- Pb5SnC4Ge2 (space group P1): PET-MAD-S 1.6 (machine-learned potential) bulk modulus 69 GPa
- Pd9V2Ta (space group P-3m1): DFT (PBEsol) bulk modulus 215 GPa
- AlMg2Y3 (space group P4/mmm): DFT (PBEsol) bulk modulus 51 GPa
- Cd2Ca3 (space group Immm): PET-OMAD-S (machine-learned potential) bulk modulus 29 GPa
- InPdTiMg (space group P4mm): PET-OMat-S (machine-learned potential) bulk modulus 75 GPa
- Ir5Ta3 (space group Amm2): DFT (PBEsol) bulk modulus 316 GPa
- AuSr2As (space group Fm-3m): DFT (PBEsol) bulk modulus 48 GPa
- Ti4CN3 (space group Pmmm): PET-OMat-S (machine-learned potential) bulk modulus 263 GPa